Calculated properties

compound	symmetry	system	functional	remark	substitutional energy [eV]
AgCuCdSnSe₄	I-4, #82	point defect S_Se, 1 in every 20 substituted	PBEsol	-	-0.15
BaSi2	P4332	Rb substituting for Ba, 1 in 8	LDA	doubtful: it includes the strain energy of another functional's geometry	1.32
Ca₃AuSn₃Ge₂	P31m, #157	point defect Na_Ca, 1 in every 9 substituted	r2SCAN	-	1.16
MgAg₂SnTe₄	I-4, #82	point defect Ga_Sn, 1 in every 5 substituted	PET-MAD-S 1.6+D3(BJ) (machine-learned potential)	-	-0.41
GdIrIn	P31m	Ni substituting for Ir (next to 6 Gd and 3 In), 1 in 9	r2SCAN	-	0.89
WMoGeSi3	P4/mmm	Nb substituting for W (next to 2 Ge and 8 Si), 1 in 8	r2SCAN	-	-0.64
InGa₃P₂As₂	P-4m2, #115	point defect Ge_P, 1 in every 8 substituted	r2SCAN+SOC	-	1.51
zeta′-Au₅Sn	-	point defect In_Sn, 1 in every 4 substituted	MACE-MPA-0 (machine-learned potential)	-	-0.31